Simulation summary

When the reaction MoCl5 → MoCl4* + Cl* at a full inhibitor layer of benzoic acid (bound by PhCOOH → C7H5O2* + ½ H2; 5.6 per nm²), less one molecule per cell, on clean (100)-oriented TiN surface (1.78 nm² surface unit cell, gas-phase pressure of 10 Pa) is calculated with transition-state theory on optB88-vdW//r²SCAN+rVV10 (remark: not checked against measurements; each molecule is taken to wait as the bound ion; from a constrained structure, not a true saddle; the adsorbed precursor is ionized, so this holds only at about one per cell; the top may be a constrained point on the way into the layer; with estimated vibrations), the log10 of the net rate per site in s⁻¹ at 250 °C, ignoring competing reactions is -20.8, the log10 of the net rate per site in s⁻¹ at 400 °C, ignoring competing reactions is -14.0 and the log10 of the net rate per site in s⁻¹ at 550 °C, ignoring competing reactions is -11.5.